First-principles data

Formula; Symmetry; Functional; Result
Co2Zr2Sc; P4/mbm, tetragonal; r²SCAN; "3d orbital population per Sc atom (occupied states) 1.8; occupied Sc 3d band center relative to the Fermi level -1.53 eV; 4d orbital population per Zr atom (occupied states) 3.3; occupied Zr 4d band center relative to the Fermi level -1.96 eV; 3d orbital population per Co atom (occupied states) 7.8; occupied Co 3d band center relative to the Fermi level -2.04 eV"
Sr3Cu3Si; C2/m; r²SCAN; calculated bandgap 0.0 eV
Sn4PtRh; P4/mmm, tetragonal; r²SCAN; "shear modulus μ 36.7 GPa; E 99.1 GPa; Poisson's ratio 0.35; theoretical density 9.78 g/cc; incompressibility K 110 GPa; universal anisotropy factor A_U 0.01"
AlSCl7 (trichlorosulfonium tetrachloroaluminate); Pc, monoclinic; r²SCAN; band gap E_g neglecting spin-orbit coupling (r2SCAN) 3.12 eV
Tl3BiAs2O8; P-3m1, trigonal; r2SCAN shifted to the HSE06 gap; "ordinary refractive index at 589 nm 2.16; real part of the refractive index for E ∥ c at 589 nm 2.22"
PuPaCs2S4; P2/m, monoclinic; r2SCAN+rVV10; "Bader partial charge averaged over Cs sites 0.76 e; Bader partial charge averaged over Pa sites 2.13 e; Bader partial charge averaged over Pu sites 1.65 e; Bader partial charge averaged over S sites -1.32 e"
PdCu2Cl4; I4/m, tetragonal; r²SCAN; "effective mass of conduction electrons within the a–b plane 3.8 m_e; electron mass parallel to the c-axis 5.1 m_e"
AuNa2Sb; Cmcm, orthorhombic; r2SCAN+rVV10; "5d orbital population per Au atom (occupied states) 9.8; mean energy of the filled gold 5d states measured from the valence band edge -4.06 eV; 5s orbital population per Sb atom (occupied states) 1.7; mean energy of the filled antimony 5s states measured from the valence band edge -8.83 eV; 5p orbital population per Sb atom (occupied states) 4.3; mean energy of the filled antimony 5p states measured from the valence band edge -1.85 eV"
ZnCoLa4; F-43m, cubic; r²SCAN; theoretical density 6.81 g/cc
MnBa4Sb4; P42/nmc, tetragonal; r2SCAN+rVV10; D(E_F) with spin-orbit interaction 0.61 per eV per atom
Sn3Rh2NiScLa2; Amm2, orthorhombic; r²SCAN; Sn 5p partial density of states at the Fermi level per eV per Sn atom 0.45
CrFeRh4Ga2; P4/mmm; r²SCAN; "ε_1 at 633 nm 8.7; Im(ε) at 633 nm 26"